Computed values

Within LC-ωPBE-D3(BJ)/SMD//B3LYP-D4, Al–N bond cleavage in AlCl2(H2O)-NHAl(OH)2(H2O) (a cluster model of AlN) by HF in aqueous solution (1 M etchant, 3 more waters treated explicitly, bond from the metal to the incoming group forms first) (remark: this method missed its lab check; includes the metal's uptake of water; the metal may hold too few waters; forms with a further bridge, which can be much lower, were left out) is found to have a Gibbs energy of the reactant complex relative to the separated reactants (25 °C) of -19.6 kJ/mol, a Gibbs energy of the first transition state relative to the separated reactants (Al-F forms and H transfer, 25 °C) of 15.6 kJ/mol, a Gibbs energy of the intermediate relative to the separated reactants (with the bond whole and a new group other than water on the metal, 25 °C) of -41.5 kJ/mol, a Gibbs energy of the second transition state relative to the separated reactants (Al-N breaks, 25 °C) of 22.3 kJ/mol and a Gibbs energy of the product complex relative to the separated reactants (25 °C) of -92.4 kJ/mol.